defect-free fcc Cu, pulled normal to (410) at 0 K with the lateral lattice held and no shear, in its smallest cell, which allows no slip, tension positive
functional: r²SCAN
normal stress (at 0% strain): 0.0 GPa
normal stress (at 3% strain): 5.5 GPa
normal stress (at 6% strain): 10.2 GPa
normal stress (at 9% strain): 14.1 GPa
normal stress (at 12% strain): 17.2 GPa
normal stress (at 15% strain): 19.7 GPa

perfect bulk crystal of NiAl with the CsCl-type structure, pulled normal to (112) at 0 K with the lateral lattice held and no shear, in its smallest cell, which allows no slip, tension positive
functional: PBEsol
normal stress (at 30% strain): 27.8 GPa
normal stress (at 33% strain): 27.5 GPa
normal stress (at 36% strain): 27.2 GPa

fcc Ir, Σ5 (210)[001] symmetric tilt GB, pulled along its normal at 0 K with the lateral lattice held, 30-site bicrystal 3.9 Å across at its narrowest with boundaries 13 Å apart, 450 eV cutoff, strain counted from the clean bicrystal's length, tension positive
functional: RPBE
remark: not fully relaxed; a rearranged structure's, as it has already given way in part
normal stress (at 18.75% strain): 12.2 GPa
normal stress (at 19.5% strain): 14.9 GPa
normal stress (at 21% strain): 18.6 GPa

Σ7 (321)[-111] symmetric tilt boundary in fcc Al doped substitutionally with Cd, one Cd atom per 0.30 nm² of boundary, pulled along its normal at 0 K with the lateral lattice held, 52-site bicrystal 4.9 Å across at its narrowest with boundaries 14 Å apart, strain counted from the clean bicrystal's length, tension positive
functional: RPBE
normal stress (at 15.75% strain): 6.1 GPa
normal stress (at 18% strain): 4.6 GPa
normal stress (at 21% strain): 5.3 GPa